Zn$_{3}$Cu$_{4}$ in C2/m
functional: r²SCAN
mean atomic volume: 12.3 Å³ per atom

Rb2ReI6 in Fm-3m
functional: TASK
remark: not the ground state
magnetic moment per atom: 0.33 μB per atom

Ag$_{4}$Pd$_{2}$Ba in I4/mmm
functional: HSE06
theoretical band-gap energy: 0.00 eV

strontium titanate(100) surface in P2$_{1}$/m, 5.4 Å thick
functional: LDA+U
remark: doubtful: it includes the strain energy of another functional's geometry
surface formation energy: 0.89 J/m2

BiSrO$_{2}$Br in P2$_{1}$/m
functional: PBEsol+D3(BJ)
theoretical band-gap energy: 3.52 eV

RuZr$_{4}$(101) surface in I4/m, 12.1 Å thick
functional: r²SCAN
average distance from each atom to its closest neighbor: 2.701 Å
z$_{max}$ − z$_{min}$ of the slab's atomic positions: 11.40 Å
separation of the closest pair of atoms: 2.538 Å

WTi2C2Si in P3m1, neutral Si-on-W antisite (3-fold site), 48-atom cell
functional: r2SCAN+D3(BJ)+SOC
electronic DOS in a window of about ±0.4 eV centered on the Fermi energy: 0.347 states/eV per atom

Co$_{4}$Ir$_{4}$NbTi$_{3}$ in Imm2
functional: HSE06
theoretical band-gap energy: 0.00 eV